Simulation summary

r2SCAN meta-GGA gives the (110) surface of ScB4 (space group P4/mbm) (ending in half a plane of Sc2B2 over B) a scalar surface stress ½ Tr f (positive if tensile) of 0.3 N/m.